BiSbSeTe2, neutral Te-on-Se antisite in a sheet, 35-atom cell by DFT-PBE (remark: doubtful) -> IP 5.19 eV
In₄AlAs₅ (No. 8), neutral In-site vacancy (site 1 of 4), 30-atom simulation cell, with respect to the elemental phases by PET-OMat-S+D3(BJ) (machine-learned potential) -> E_form 3.06 eV
zircon-type CaCrO₄, neutral O-site vacancy, 36-atom simulation cell, with respect to the elemental phases by DFT-PBE -> E_form 4.06 eV
NbW₆(110) (No. 12), 4.4 Å thin film by DFT-PBEsol -> electronic DOS in a window of about ±0.2 eV centered on the Fermi energy 1.065 states/eV per atom
fluorite-type PtAl₂ (No. 225), neutral Al-on-Pt antisite defect, supercell size: 48 atoms, chemical potential limit: Al-rich by DFT (LDA) (remark: doubtful: it includes the strain energy of another functional's geometry) -> E_form -0.05 eV
HfSn₅C₆ (No. 157) by DFT-PBEsol -> V/N 16.5 Å^3/atom
SnPtS₂Se₂ (No. 12), two-dimensional structure, 2-layer slab by DFT (LDA) -> IP 5.92 eV
ScInO₃ (No. 161) by DFT-r2SCAN -> V/N 12.2 Å^3/atom
CoAgCu₂ (No. 187) by DFT-PBEsol -> aggregate compressional wave velocity V_P 4.896 km/s, speed of sound (shear waves, polycrystal) 2.356 km/s, θ_D^el 338.7 K
In₂PSb(112̄0) (No. 160), 8.8 Å thin film by DFT-PBE (remark: doubtful: it includes the strain energy of another functional's geometry) -> surface energy γ 0.37 J/m^2
Zr₂Co₂BiSb (No. 115) by DFT-r2SCAN -> calculated electronic band gap 1.18 eV
ZrTiTa₁₂ (No. 148) by DFT-PBEsol -> electronic DOS in a window of about ±0.4 eV centered on the Fermi energy 1.396 states/eV per atom, E_mix (ref. TiTa₆ and ZrTa₆, both R3̄) 2.564 meV per atom